BEEF-vdW predicts that PbSn$_{2}$Se$_{2}$Te in P3m1, trigonal has a calculated widest gap near the Fermi level of 0.489 eV and a calculated gap between filled and empty levels of 0.489 eV.

GGA-PBEsol predicts that BaLaPd$_{2}$P$_{2}$ in P$\bar{3}$m1, trigonal (remark: without LO-TO splitting) has a top optical phonon of 294 cm-1.

r2SCAN+rVV10 gives BeLa$_{3}$CrS$_{7}$ in P6$_{3}$, hexagonal (remark: not the ground state) a largest spin moment on one atom of 2.860 μB.

GGA-PBEsol gives a W$_\text{Hf}^{0}$ center in HfWC in P31m, trigonal (cell size N$_{atoms}$ = 27) a density of states within about 0.4 eV of the Fermi level of 0.403 states/eV per atom.

r2SCAN+SOC predicts that the (10-10) surface of Ti3Nb3Ge2Si in P-62m (5.9 Å film) has a work function of 3.93 eV.

r2SCAN+D3(BJ) gives a Cl$_\text{I}$ center in NbSe$_{2}$IBr in P$\bar{1}$, triclinic (1 in every 6 substituted) a substitution energy of -0.70 eV.

HSE predicts that a neutral Cu interstitial in SnGe2Si5 in P-42m (32-atom cell, from the pure elements) (remark: doubtful: it includes the strain energy of another functional's geometry) has a defect formation energy of 1.65 eV.

r2SCAN+rVV10 predicts that an O$_\text{i}^{0}$ center in YFe$_{4}$Ni$_{8}$ in C2/m, monoclinic (cell size N$_{atoms}$ = 26) has a density of states within about 0.4 eV of the Fermi level of 0.705 states/eV per atom, a spin polarisation near the Fermi level of -57.13 %, a net spin moment of the cell of 33.17 μB and a largest spin moment on one atom of 2.937 μB.